Simulation summary

Formula & Space group & Theory & Bulk modulus [GPa] & experimental value \\
\hline
rhombohedral Sn3Bi2Sb6 & R-3m, #166 & r2SCAN+rVV10 & 40 & - \\
D022-TiGa3 & - & GGA-PBEsol & 113 & - \\
cubic V6CoRh & Pm-3, #200 & r²SCAN & 223 & - \\
AgPbBr3 & R3c & r2SCAN+rVV10 & 32 & - \\
trigonal Mn2Os7 & P-3m1, #164 & r²SCAN & 314 & - \\
Zr8CO3 & C2/m & GGA-PBEsol & 160 & - \\
Li2PdSb & F-43m & r2SCAN+rVV10 & 76 & - \\
orthorhombic Cs2ZnZrSe4 & Fddd, #70 & r²SCAN & 14 & - \\
orthorhombic La3Ag4Sn4 & Immm, #71 & r²SCAN & 72 & - \\
tetragonal CaAl4 & I4/mmm, #139 & GGA-PBEsol & 59 & - \\
monoclinic Sn5Te6 & C2/m, #12 & r2SCAN+rVV10 & 39 & - \\
gamma-Mg2GeO4 & - & r²SCAN & 177 & bulk modulus = 179 GPa (spinel, single crystal, 298 K, adiabatic) \\